DFT results

Compound; Case; Functional; Remark; Defect-induced band shift in cation layer 7 with respect to the Fermi level [eV]; Defect-induced band shift in cation layer 8 with respect to the Fermi level [eV]
a shorted capacitor of polar (Pca21) Hf0.5Zr0.5O2 (001) between Mo(110) electrodes; 8 cation planes thick, ordered alloy, bcc Mo strained to fit the film, abrupt single-domain model, polarization counted from cubic fluorite, polarized from bottom to top, with one added O atom between cation planes 4 and 5 from the bottom, one per 79 Å², neutral cell, planes counted from the interface that the polarization points away from; r2SCAN+rVV10; not checked against measurements; -0.01; 0.00
short-circuited TiN(111)/Al₀.₆₇Sc₀.₃₃N(0001)/TiN(111) capacitor with a wurtzite film and Ti-terminated electrodes; 8 cation planes thick, ordered alloy with zigzag chains of the rarer cation, rock-salt TiN strained to fit the film, abrupt single-domain model, polarized from bottom to top, with one N moved from the film's outermost layer into the electrode at the top interface, one per 55 Å², neutral cell, planes counted from the interface that the polarization points away from; r2SCAN+rVV10; "not checked against measurements; the electrode is strained by up to 5.6%"; -0.43; -0.39
a shorted capacitor of polar (Pca21) HfO2 (001) between Ir(110) electrodes; 8 cation planes thick, fcc Ir strained to fit the film, abrupt single-domain model, polarization counted from cubic fluorite, polarized from bottom to top, with one O moved from the film's outermost layer into the electrode at the top interface, one per 79 Å², neutral cell, planes counted from the interface that the polarization points away from; r2SCAN+rVV10; "not checked against measurements; an electrode reconstructed; the defect may be spread over several sites"; -0.03; 0.01